Computed values

transition-state theory on optB88-vdW//r²SCAN+rVV10 (no better than guessing on published processes) predicts that the initial uptake of tricarbonyl(2,3-dimethylbutadiene)ruthenium with no inhibitor on bare Ru(0001) versus bare amorphous HfO2 (precursor at 10 Pa) (remark: r2SCAN+rVV10 missed its lab check on sticking probabilities; first steps on ideal surfaces, not a film's selectivity; one patch of a glass that a learned potential made; the limits are for a further step that takes 1 s or no time; this approach missed its lab check on selectivity; uptake on Ru(0001) may be too high) has a lower limit of log10 of the uptake rate on Ru(0001) over that on bare HfO₂ at 150 °C of 0.1, a lower limit of log10 of the uptake rate on Ru(0001) over that on bare HfO₂ at 250 °C of 1.0, a lower limit of log10 of the uptake rate on Ru(0001) over that on bare HfO₂ at 350 °C of 1.9, an upper estimate of the decadic logarithm of the uptake-rate ratio of Ru(0001) to unterminated HfO₂ at 150 °C of 5.5, an upper estimate of the decadic logarithm of the uptake-rate ratio of Ru(0001) to unterminated HfO₂ at 250 °C of 7.1 and an upper estimate of the decadic logarithm of the uptake-rate ratio of Ru(0001) to unterminated HfO₂ at 350 °C of 7.0.